DFT results

Formula	Symmetry	System	Functional	Remark	Work function [eV]
CrNbP(10-10)	P-62m	5.5 Å film	DFT (r2SCAN)	doubtful	4.06
Sc2MnFeCGe2	Cm	(010) surface, 7.3 Å film	DFT (LDA)	-	4.09
YMg2As2	-	(11-20)-oriented film, about 11 Å thick (on the ordered crystal's own axes), with In for the outermost Mg	DFT (r2SCAN)	-	3.57
Cu2Ir(0001)	P-3m1	6.3 Å film	DFT-PBEsol	-	5.24